Computed values

formula  system  functional  remark  result
thermal ALD of MoSi2 on Mo/Si-terminated tetragonal MoSi2(110) from Mo(C6H6)2, then Si3H8  doses: 10 Pa for 2 s then 100 Pa for 10 s, with 5 s purges  a mean-field microkinetic model on r2SCAN+rVV10//rev-vdW-DF2 (worse than guessing on published processes)  this model missed its lab check; the model has no sink for the precursor's carbon, so any that stays limits growth; no growth of MoSi2; that may be false, as this functional puts deposition too far uphill  net Mo GPC at 100 °C 0.00 atoms/nm²; net Si GPC at 100 °C 0.00 atoms/nm²
thermal atomic layer deposition of Mo₂N from MoO₂Br₂ followed by (CH₃)₃CNH₂ on the Mo/N-terminated (001) surface of β-Mo₂N  doses: 10 Pa for 2 s then 100 Pa for 10 s, with 5 s purges  a mean-field microkinetic model on rev-vdW-DF2 (worse than guessing on published processes)  this model missed its lab check; the model lacks some of a nitride's states, so a lack of growth may be false; no growth of Mo2N, with solid MoO2 favoured; that may be false, as this functional puts deposition too far uphill  net Mo GPC at 100 °C 0.00 atoms/nm²; net N GPC at 100 °C 0.00 atoms/nm²; net Mo GPC at 200 °C 0.00 atoms/nm²; net N GPC at 200 °C 0.00 atoms/nm²; net Mo GPC at 300 °C 0.00 atoms/nm²; net N GPC at 300 °C 0.00 atoms/nm²
thermal AB-cycle ALD of Mo₅Si₃ (A = MoI₄, B = SiH₃CH₃) on Si-terminated Mo₅Si₃(110)  doses: 10 Pa for 2 s then 100 Pa for 10 s, with 5 s purges  a mean-field microkinetic model on r2SCAN+rVV10//rev-vdW-DF2 (worse than guessing on published processes)  this model missed its lab check; growth from the precursor alone may be false; saturation is unsure, as dense layers rebuild the surface; no growth of Mo5Si3, with solid C favoured; that may be false, as this functional puts deposition too far uphill  net Mo GPC at 100 °C 0.00 atoms/nm²; net Si GPC at 100 °C 0.00 atoms/nm²; net Mo GPC at 200 °C 0.00 atoms/nm²; net Si GPC at 200 °C 0.00 atoms/nm²; net Mo GPC at 300 °C 0.00 atoms/nm²; net Si GPC at 300 °C 0.00 atoms/nm²